Task: estimate the DFT (r2SCAN) result for a (11-20)-oriented surface of Co-Pd-Ni compound CoPd2Ni4 (space group R3m, #160) (6.4 Å film).
Answer: E_vac − E_F 4.44 eV

Q: What does SG4 give for a Zr substitutional on Hf in hafnium palladium silicide (HfPdSi) (space group Pnma, #62) (1 in 16) (remark: doubtful: it includes the strain energy of another functional's geometry)?
A: The energy of substitution is -0.16 eV.

Task: estimate the hybrid DFT (HSE06) result for a neutral N interstitial in Ba6In2O (space group P21/c) (36-atom cell).
Answer: near-Fermi-level density of states (DOS, window half-width ≈ 0.4 eV) 0.818 states/eV per atom

Q: What does DFT (PBEsol) give for an I substitutional on Se (next to 3 Cd and 1 Zn) in Cd3Se2Te2Zn (space group Pm, #6) (1 in 8)?
A: The energy of substitution is 1.00 eV.